1. Zr2(AsO4)2(SO4) [Cc]: r²SCAN shifted to the HSE06 gap n_∞ 1.65, ε_inf 2.73, index of refraction n for 589 nm light 1.67, double refraction at long wavelengths 0.012, birefringence at a wavelength of 589 nm 0.013, Abbe value 45
2. AuMnAg2Cl8 [P-1, #2]: r²SCAN+U shifted to the HSE06 gap n_∞ 2.52, ε_inf 6.35, index of refraction n for 589 nm light 2.75, double refraction at long wavelengths 0.886, birefringence at a wavelength of 589 nm 1.483, photon energy at which the direct absorption coefficient reaches 1 μm⁻¹ 1.21 eV